{"formula": "trigonal CaAl₂Ge₂", "sg": "P3̄m1", "case": "in the YAl₂Ge₂ lattice", "xc": "GGA-PBEsol", "density of states within about 0.2 eV of the Fermi level [states/eV per atom]": 0.178}
{"formula": "VIrSi2", "sg": "Pmc21", "case": "-3% biaxial strain in the (001) plane, other dimensions held", "xc": "rev-vdW-DF2", "density of states within about 0.2 eV of the Fermi level [states/eV per atom]": 0.482}
{"formula": "Ag2CuBi", "sg": "Fm-3m", "case": "at 8 GPa", "xc": "PBE+D3(BJ)", "density of states within about 0.2 eV of the Fermi level [states/eV per atom]": 0.339, "mean Fermi velocity [10⁵ m/s]": 7.767}
{"formula": "cubic tetrairon nitride", "sg": "Pm3̄m", "case": "ε_[001] = +1%, uniaxial", "xc": "revPBE", "density of states within about 0.2 eV of the Fermi level [states/eV per atom]": 1.262, "spin polarisation near the Fermi level [%]": -34.89, "largest spin moment on one atom [μB]": 2.924, "experimental value": "unstrained Fe4N (Pm-3m): ordered moment 2 μB (for Fe, face-centre site next to N, approximate)"}